* silicon in Fd3̄m, Cl_i at the core of the undissociated screw dislocation, Burgers vector 1/2⟨110⟩, line along ⟨110⟩, core structure: glide set, reconstructed with a double period, one defect per 15.4 Å of line: r2SCAN meta-GGA (remark: this method missed its lab check) binding energy to the dislocation (positive if they attract, Fermi level 0.21 eV above the valence band) 2.78 eV, binding energy to the dislocation (positive if they attract, Fermi level 0.57 eV above the valence band) 2.78 eV
* SiC in F-43m, B on C's site at the C core of the Lomer edge dislocation, Burgers vector 1/2⟨110⟩, line along ⟨110⟩, glide plane (001), core structure: 5/7 ring, one defect per 12.3 Å of line: dielectric-dependent r2SCAN hybrid on r2SCAN geometries (remark: the same calculation in r2SCAN missed its lab check in Si; the crystal between the cell's cores is strongly sheared) binding energy to the dislocation (positive if they attract, Fermi level at mid-gap, charge 0 at the core and -1 in the bulk) 1.08 eV